compound, space group, system, functional, atomic volume [Å³/atom]
hexagonal AlCd, "P-6m2, hexagonal", 1/1 superlattice, LDA, 18.7